lanthanum lutetium oxide (space group P3m1), at the lattice parameters of LaScO3 by LDA => mean nearest-neighbour distance 2.218 Å, average Lu-site bond length (4 nearest neighbors) 2.131 Å
orthorhombic germanium(II) telluride, sheared by +6.75% between the [001] and [010] axes by rev-vdW-DF2 => mean nearest-neighbour distance 2.851 Å, minimum distance from Ge to its nearest neighbors 2.851 Å, d_max from Ge to its first coordination shell 3.362 Å
MoO6V3 (space group R3), at the lattice parameters of Nb3MoO6 by r2SCAN (remark: doubtful) => mean nearest-neighbour distance 2.034 Å, average V-site bond length (6 nearest neighbors) 2.096 Å
AlAsInP (space group Pmm2), at the lattice parameters of InGaAsP by PBE => mean nearest-neighbour distance 2.483 Å, average Al-site bond length (4 nearest neighbors) 2.460 Å
AlGa3N3P (space group P3m1), sheared by +1.5% between the [11-20] and [1-100] axes by PBEsol => mean nearest-neighbour distance 1.979 Å, minimum distance from Ga to its nearest neighbors 1.949 Å, d_max from Ga to its first coordination shell 2.210 Å
ScCd2NbO6 (space group P4/mmm), on the lattice of ScCd2VO6 by PBEsol => mean nearest-neighbour distance 2.045 Å, average Nb-site bond length (6 nearest neighbors) 1.928 Å
Hg8SSe4Te3 (space group P3m1), on the lattice of Cd8SSe4Te3 by PBE => mean nearest-neighbour distance 2.710 Å, average Hg-site bond length (4 nearest neighbors) 2.743 Å
N8W3 (space group Cmmm), at the lattice parameters of W3O8 by PBE => mean nearest-neighbour distance 1.943 Å, average first-shell bond length around the N site 2.075 Å
PbS2Se2W (space group P2/m), at the lattice parameters of SnWS2Se2 by rev-vdW-DF2 => mean nearest-neighbour distance 2.512 Å, average Pb-site bond length (6 nearest neighbors) 2.844 Å
CaGa2H2 (space group P-3m1), at the lattice parameters of BaGa2H2 by r2SCAN (remark: doubtful) => mean nearest-neighbour distance 1.899 Å
AlGaNP (space group R3m), at the lattice parameters of GaAlNAs by PBE => mean nearest-neighbour distance 2.092 Å, average P-site bond length (4 nearest neighbors) 2.355 Å
ordered Ga0.75Al0.25P (space group Cm), +2% biaxial strain parallel to (010), zero out-of-plane strain by r2SCAN => mean nearest-neighbour distance 2.385 Å, minimum distance from Ga to its nearest neighbors 2.385 Å, d_max from Ga to its first coordination shell 2.404 Å
Hf4VSnS12, sheet by PBEsol => mean nearest-neighbour distance 2.468 Å, z_max − z_min of the atomic positions 3.043 Å, unit cell dimension a 7.159 Å, b-axis lattice constant 9.366 Å, average V-site bond length (6 nearest neighbors) 2.388 Å
TaNbW2C4 (space group P2/m), +1% biaxial strain in the (100) plane, other dimensions held by r2SCAN => mean nearest-neighbour distance 2.213 Å, minimum distance from W to its nearest neighbors 2.203 Å, d_max from W to its first coordination shell 2.216 Å
SSeSn, isolated sheet, +1.6% in-plane biaxial strain by PBEsol => mean nearest-neighbour distance 2.640 Å, z_max − z_min of the atomic positions 3.019 Å, minimum distance from S to its nearest neighbors 2.611 Å, d_max from S to its first coordination shell 2.611 Å
CdCu2O4Sn (space group C2/m), -3.6% biaxial strain parallel to (100), zero out-of-plane strain by PBEsol => mean nearest-neighbour distance 1.885 Å, minimum distance from Sn to its nearest neighbors 2.020 Å, d_max from Sn to its first coordination shell 2.088 Å
HfN4TiV2 (space group P2/m), +3% biaxial strain parallel to (001), zero out-of-plane strain by PBEsol => mean nearest-neighbour distance 2.134 Å, minimum distance from V to its nearest neighbors 2.111 Å, d_max from V to its first coordination shell 2.150 Å
zirconium(IV) carbide (space group P63mc), at the lattice parameters of SnC by PBEsol => mean nearest-neighbour distance 2.171 Å, average Zr-site bond length (4 nearest neighbors) 2.179 Å
B2CoMn (space group Pmn21), +1.6% [100] uniaxial strain, lateral dimensions fixed by PBE => mean nearest-neighbour distance 1.978 Å, minimum distance from Mn to its nearest neighbors 2.133 Å, d_max from Mn to its first coordination shell 2.214 Å
HfS2Se2Sn, isolated sheet, -0.8% in-plane biaxial strain by PBEsol => mean nearest-neighbour distance 2.592 Å, z_max − z_min of the atomic positions 3.254 Å, minimum distance from Hf to its nearest neighbors 2.532 Å, d_max from Hf to its first coordination shell 2.703 Å
O5VW (space group Amm2), at the lattice parameters of IrWO5 by PBEsol => mean nearest-neighbour distance 1.899 Å, average V-site bond length (6 nearest neighbors) 1.967 Å
CoSiV (space group Pnma), +3% biaxial strain parallel to (001), zero out-of-plane strain by PBEsol => mean nearest-neighbour distance 2.350 Å, minimum distance from Co to its nearest neighbors 2.260 Å, d_max from Co to its first coordination shell 2.298 Å
Co2NiPtSi4 (space group Pm), at the lattice parameters of PtPd2NiSi4 by PBEsol => mean nearest-neighbour distance 2.361 Å, average Co-site bond length (10 nearest neighbors) 2.611 Å
MoO6Re, isolated sheet by PBE => mean nearest-neighbour distance 1.803 Å, z_max − z_min of the atomic positions 6.305 Å, unit cell dimension a 3.748 Å, b-axis lattice constant 3.771 Å, average Re-site bond length (5 nearest neighbors) 1.860 Å
MoSi6W2 (space group C222), +4.5% [100] uniaxial strain, lateral dimensions fixed by PBEsol => mean nearest-neighbour distance 2.569 Å, minimum distance from Mo to its nearest neighbors 2.589 Å, d_max from Mo to its first coordination shell 2.723 Å
S8Sn2TiZr, isolated sheet, +4% in-plane biaxial strain by PBE => mean nearest-neighbour distance 2.544 Å, z_max − z_min of the atomic positions 2.844 Å, minimum distance from S to its nearest neighbors 2.483 Å, d_max from S to its first coordination shell 2.675 Å
SnBi2Te4, sheet by LDA => mean nearest-neighbour distance 3.061 Å, z_max − z_min of the atomic positions 11.11 Å, unit cell dimension a 4.344 Å, average Bi-site bond length (6 nearest neighbors) 3.125 Å
strontium yttrium niobate (space group P4/mmm), at the lattice parameters of Sr2ScNbO6 by PBEsol => mean nearest-neighbour distance 2.122 Å, average Y-site bond length (6 nearest neighbors) 2.067 Å
AuSn3 (space group I4/mmm) by PBEsol => mean nearest-neighbour distance 3.189 Å, unit cell dimension a 4.658 Å, average Sn-site bond length (12 nearest neighbors) 3.224 Å
Cu3Au-type Ni3Pt, at the lattice parameters of MnNi3 by PBE => mean nearest-neighbour distance 2.521 Å, average Pt-site bond length (12 nearest neighbors) 2.521 Å
STe2Zn3 (space group C222), +2.4% biaxial strain parallel to (001), zero out-of-plane strain by PBEsol => mean nearest-neighbour distance 2.489 Å, minimum distance from Zn to its nearest neighbors 2.413 Å, d_max from Zn to its first coordination shell 2.657 Å
TaTe2, sheet by PBEsol => mean nearest-neighbour distance 2.781 Å, z_max − z_min of the atomic positions 3.651 Å, unit cell dimension a 3.634 Å, average Ta-site bond length (6 nearest neighbors) 2.781 Å